DFT results

When the 119Sn Mössbauer spectrum of Ba6Au3Sn (P21/m) is calculated with DFT (r2SCAN), the Sn Mössbauer shift δ (w.r.t. CaSnO<sub>3</sub> or SnO<sub>2</sub>) is 2.01 mm/s, the ΔE<sub>Q</sub>(Sn) is -0.74 mm/s, the Sn-site V<sub>zz</sub> is 7.88 ×10²¹ V/m² and the quadrupole asymmetry parameter for tin is 0.93.